Simulation summary

Crystal & Symmetry & System & Functional & Remark & Result \\
\hline
Ga(OH)2(H2O)-SbH2 + H2O2 reaction in water (Ga–Sb bond oxidation, cluster model of GaSb) & - & microsolvated by 3 additional H2O, etchant at 1 M, multistep oxidative route, not the lowest identified & LC-ωPBE-D3(BJ)/SMD//B3LYP-D4 & this method missed its lab check; a closed shell was kept, though an open one is lower; the metal has fewer neighbors than in many solids, so may react far more easily than its film; the metal may hold too few waters; ωB97M-V's barriers on metals are below measured ones & overall free-energy barrier ΔG‡ (25 °C, largest climb from the reactants or any earlier minimum) 142.7 kJ mol⁻¹ \\
amorphous SiO2 with 1.4 free OH per nm² & - & ligand transfer O* + NbF5 → O-NbF4* + F*, which hands F to a top Si atom (originally bonded to 4 O), in-plane supercell area: 1.45 nm2 & rev-vdW-DF2//r²SCAN+rVV10 & not checked against measurements; one patch of a glass that a learned potential made; the site is in a strained three-membered ring; the surface is metastable, as it has a lower form & initial-state adsorption energy E_ads (negative values indicate binding) -0.85 eV; reaction energy relative to the separated reactants -1.18 eV; reaction energy ΔE = E(product) − E(separated reactants), most favorable site found -1.98 eV \\
4H-SiC (P63mc) with B on 2.08% of the Si sites (1.0×10²¹ cm⁻³) & - & periodic array of neutral dopants, site beside 4 C (hexagonal), at the undoped r2SCAN lattice, site symmetry 3m, no spin-orbit coupling & TASK on r²SCAN geometries & the same calculation in HSE06 missed its lab check; another form is close in energy, and other methods may prefer it & c-axis optical mass m*_opt (undoped host, rigid bands, same hole concentration) 0.942 m₀; optical mass for E ⊥ c in the rigid-band model of the undoped crystal at matched hole density 1.07 m₀ \\
rocksalt-structured Al0.67Sc0.33N with 4.17% of its cation sites taken by Ca and 4.17% by Si & - & zero stress, one Al28Sc16Si2Ca2N48 special quasirandom structure (SQS) & DFT (LDA) & the same calculation in r2SCAN+rVV10 missed its lab check & ΔE vs. wurtzite (B4) 39.0 meV per formula unit \\
Mg in place of one Si atom 1.9 Å below the Si-terminated PtSi(011) surface & - & axes b < a < c & rev-vdW-DF2 & - & signed vertical distance of Mg above the clean slab's top atoms -2.05 Å; off-center displacement of Mg 0.20 Å; Mg–Pt nearest-neighbour distance 2.59 Å; Mg–Si nearest-neighbour distance 2.78 Å; Bader charge on Mg 1.51 e; maximum host-atom displacement 0.26 Å \\
rutile TiO2 with 1 Ca for Ti and 2 interstitial H in 8 formula units & - & lowest arrangement found, stress-free, space group Cm, the ideal rutile cell's axes a ≤ b & DFT (LDA) & not checked against measurements; undoped rutile TiO2 comes out much too soft; includes local shifts around the defects & polar displacement parallel to a averaged over titanium sites 0.037 Å; mean Ti polar displacement ⟨u_b⟩ 0.016 Å; avg. Ti polar shift ∥ c 0.000 Å; ionic polarization calculated from formal charges 7.3 μC/cm² \\
the gas-phase dissociative electron attachment e⁻ + isoprene → CH3C(CH2)CCH2⁻ + H & - & parent molecule: 2-methyl-1,3-butadiene & ωB97M-V//ωB97X-D3(BJ) & not checked against measurements & thermochemical onset at 0 K 3.46 eV \\
Rh surface vacancy on CsCl-structured RhAl(211) with mixed Al–Rh termination & - & unreconstructed surface & PBEsol + transition-state theory with r²SCAN vibrations & the same calculation in r2SCAN missed its lab check on pure metals' adatoms; this ideal face wouldn't be stable in equilibrium & log10 of the in-plane defect diffusivity perpendicular to [01-1] in cm²/s at 300 °C -28.2 \\
formation of the Cu(N2)⁺/Cl⁻ ion pair in electron collisions with free CuCl(N2) molecules & - & - & CCSD(T)//ωB97X-D3(BJ) & not checked against measurements & thermochemical onset at 0 K 8.04 eV \\
Zn at the Ge site of monolayer GeS in its puckered, phosphorene-type phase (free-standing) & - & - & dielectric-dependent range-separated hybrid r²SCAN & the defect holds the carrier little better than the perfect sheet does; a charge is only barely stable; such values missed their lab check & ε(−1/0) − E_v 3.13 eV; E_c − ε(−1/0) 0.33 eV; (0/-1) charge transition level relative to the vacuum level -3.02 eV \\
bare HfO2(001) (monoclinic, rearranged, 0.9 HF adsorbed per nm²) & - & reaction HF(g) → HF(surface, split or whole), in-plane supercell area: 1.05 nm2 & rev-vdW-DF2//r²SCAN+rVV10 & not checked against measurements & mean ΔE_rxn from zero up to this coverage -2.65 eV \\
gas-phase ion-pair formation e⁻ + Ru(CO)4(NMe3) → Ru(CO)3(NMe3)⁻ + CO⁺ + e⁻ & - & - & ωB97M-V//ωB97X-D3(BJ) & not checked against measurements & thermochemical onset at 0 K 14.77 eV \\
bare ruthenium(0001) versus amorphous TiO2, OH coverage 4.1 nm⁻² & - & initial uptake of bis(ethylcyclopentadienyl)ruthenium after the inhibitor butanal (100 Pa; a layer with a one-molecule gap in each cell wherever it stays), precursor pressure of 10 Pa & transition-state theory on optB88-vdW//r²SCAN+rVV10 (no better than guessing on published processes) & r2SCAN+rVV10 missed its lab check on sticking probabilities; first steps on ideal surfaces, not a film's selectivity; one patch of a glass that a learned potential made; this approach missed its lab check on selectivity; uptake on Ru(0001) may be too high; uptake on TiO2 is rough & log10(R_Ru(0001)/R_TiO2) for uptake at 250 °C 9.4; log10(R_Ru(0001)/R_TiO2) for uptake at 350 °C 7.7 \\
4H-SiC with a nitrided SiO2 dielectric on its polar faces & - & interstitial O (charge 0; 0.5 Å into the 4H-SiC from the interface at the C face (000-1) of 4H-SiC; nearest its centre are O at 0.0 Å, C at 1.4 Å and Si at 1.6 Å) in a stack & PBEsol on HSE06 geometries & atoms' shifts narrowly missed their lab check; one small model of the interface; a lower structure may be missing & initial-state C 1s XPS shift produced by the defect at a single atomic site 1.4 Å from its center 1.04 eV; initial-state Si 2p XPS shift produced by the defect at a single atomic site 1.6 Å from its center -0.03 eV; initial-state O 1s XPS shift produced by the defect at a single atomic site 2.2 Å from its center -0.17 eV; initial-state N 1s XPS shift produced by the defect at a single atomic site 2.5 Å from its center -0.36 eV; initial-state Si 2p XPS shift produced by the defect at a single atomic site 2.5 Å from its center -0.33 eV; initial-state N 1s XPS shift produced by the defect at a single atomic site 2.6 Å from its center -0.11 eV \\
gas-phase reaction Sb(NEtMe)3 + NH3 → Sb(NH2)(NEtMe)2 + HNEtMe & - & - & ωB97M(2)//PBE0-D3(BJ) & not checked against measurements & reaction enthalpy at 298 K 5.7 kJ mol⁻¹ \\
amorphous InGaZnO4 & - & O atom (bonded to 1 In, 2 Ga and 1 Zn; 3.29 Å from the defect) at an O vacancy holding one H (charge -1; as H on metal; the missing O was bonded to 2 In and 1 Ga; nearest metals Ga at 2.1 Å, Ga at 2.3 Å, In at 2.6 Å, In at 2.8 Å and In at 3.5 Å) & DFT-r2SCAN & not checked against measurements; a learned potential made the glass; it may ionize in a larger cell; metals trap two of the electrons, and in HSE06 such forms are almost never as stable as charge +1; without the cell's charged background, about 0.2 eV higher per unit of positive charge; with the core hole its sign may differ & initial-state O 1s core-level binding energy shift relative to the O average in the defect-free film -0.04 eV; initial-state chemical shift of the O 1s XPS binding energy from the same atom's defect-free value 0.03 eV \\
wurtzite AlN with B on 4.17% of the cation sites & - & (0001) film at -1% biaxial strain, one quasi-random Al46B2N48 cell & DFT (LDA) & the same calculation in r2SCAN+rVV10 missed its lab check & electronic dielectric constant in the basal plane 4.46; high-frequency dielectric constant parallel to the c axis 4.70 \\
Ga vacancy near the interface of Al2O3 on GaN(0001) & - & 3.4 Å into GaN from interface 1, Ga-face GaN (0001) / Al2O3, 4-fold N coordination & DFT-r2SCAN & one site in one model; a metastable level in HSE06; not converged with the cell's size; the same calculation in HSE06 missed its lab check & energy of the -2/-3 transition level relative to the valence-band edge of GaN 1.18 eV \\
NH3 adsorbed on amorphous Ta2O5 with 4.7 OH per nm² & - & coverage 0.79 per nm², intact & r²SCAN+rVV10 & one small patch, and a learned potential made the glass; the surface is metastable, as it has a lower form & surface deformation energy 0.29 eV; adsorbate strain energy (distortion/interaction analysis) 0.01 eV; interaction energy of the deformed adsorbate and surface -1.42 eV; nonlocal correlation contribution to the adsorption energy (dispersion) -0.14 eV; ΔZPVE upon adsorption 0.12 eV; top harmonic vibrational wavenumber of the adsorbate 3588 cm-1 \\
IrO2 adsorbed on the Ir(211) surface & - & - & optB88-vdW//rev-vdW-DF2 & the same calculation in rev-vdW-DF2 missed its lab check on binding energies & G_ads (harmonic), 10 Pa, 200 °C -3.77 eV; G_ads (harmonic), 10 Pa, 300 °C -3.48 eV; G_ads (harmonic), 10 Pa, 400 °C -3.19 eV \\
aqueous-phase reaction of Y(OH)2(OYF2(H2O))(H2O) with H2O2 to give YF2(OOH)(H2O) and Y(OH)3(H2O) & - & 1 M undissociated species in pure water, implicit solvent only & PBE0-D3(BJ)/SMD//B3LYP-D4 & checked against only a few measurements & reaction Gibbs energy Δ_rG at 25 °C 29.8 kJ mol⁻¹ \\
HfO2:Al,Y (P21/c monoclinic), Al on 6.25% and Y on 6.25% of cation sites, compensating vacancies on 3.12% of O sites & - & zero stress, one Hf28Al2Y2O62 special quasirandom structure (SQS) & r²SCAN+rVV10 & - & β angle 99.4 °; cell volume normalised by the number of cation sites 34.38 Å³ \\
Σ53 (950)[001] symmetric tilt grain boundary in bcc W & - & - & DFT-r2SCAN & - & closest W-W approach 2.46 Å \\
β-Ga2O3 & C2/m & Sb on Ga's site, octahedral Ga site, neutral & PBEsol (partly with r²SCAN force constants) + T-matrix & not checked against measurements & phonon-scattering resonance frequency f_res 1.6 THz \\
gas-phase dissociation Ru(CO)2(PMe3)⁺ → Ru(CO)2⁺ + PMe3 & - & - & ωB97M-V//ωB97X-D3(BJ) & not checked against measurements; far from the other functionals & 0 K dissociation energy 2.96 eV \\
aqueous cleavage of the Si-O bond of Si(OH)3-OSi(OH)3 (a cluster model of SiO2) by water (helped by NH4⁺) & - & associative pathway, 3 additional explicit waters, etchant concentration 1 mol/L & ωB97M-V/SMD//B3LYP-D4 & this method missed its lab check & electronic energy of the reactant complex relative to the isolated reactants -71.4 kJ mol⁻¹; electronic energy of TS1 (Si–O bond formation) relative to the isolated reactants -23.1 kJ mol⁻¹; electronic energy change from the separated reactants to the first intermediate (adduct) -30.5 kJ mol⁻¹; electronic energy ΔE of the second TS (transfer of H) measured from the separated reactants -0.5 kJ mol⁻¹; INT2 (adduct) electronic energy relative to infinitely separated reactants -1.3 kJ mol⁻¹; electronic energy change from the separated reactants to transition state 3 (hydrogen transfer) 7.4 kJ mol⁻¹ \\
Σ = 25 (534) symmetric tilt boundary with a [11-2] tilt axis in fcc Cu & - & - & DFT-PBEsol & not checked against measurements & work of separation, W_sep 2.76 J m-2 \\
gaseous Rh(OH2) & - & name: aquarhodium & ωB97M-V//ωB97X-D3(BJ) & not checked against measurements; a ground state's spin is unsure; a structure keeps a stray imaginary mode & ionization energy (adiabatic) 6.20 eV \\
wurtzite AlN with Ca on 8.33% of the cation sites and Si on 8.33% of the cation sites & - & (0001) film at -2% biaxial strain, one quasi-random Al40Ca4Si4N48 cell & DFT (LDA) & not checked against measurements & open-circuit LA velocity along c, v_L^D 10.72 km s⁻¹ \\
the gas-phase reaction [GaMe2(OtBu)]2 → 2 GaMe2(OtBu) & - & - & ωB97M(2)//PBE0-D3(BJ) & not checked against measurements & dissociation enthalpy at 298 K 200.7 kJ mol⁻¹ \\
two-atom system of uncharged Si and Pt in free space & - & for the lowest-energy unrestricted determinant found & scalar-relativistic r²SCAN & - & net unpaired electron count at an internuclear distance of 0.6 Å 2; net unpaired electron count at an internuclear distance of 0.7 Å 2; net unpaired electron count at an internuclear distance of 0.8 Å 2; net unpaired electron count at an internuclear distance of 0.9 Å 2; net unpaired electron count at an internuclear distance of 1 Å 2; net unpaired electron count at an internuclear distance of 1.1 Å 2 \\
initially clean Ge(100)-p(2×2) with buckled dimers after adsorption of 6.3 N atoms per nm² & - & reaction 1/2 N2(g) → N(surface), in-plane supercell area: 1.28 nm2 & RPBE//r²SCAN+rVV10 & r2SCAN+rVV10 missed its lab check on metals; a rebuilt layer, which a real surface needn't reach & mean ΔE_rxn from zero up to this coverage 0.53 eV; incremental reaction energy, averaged from 3.1 per nm² up to this coverage 0.57 eV \\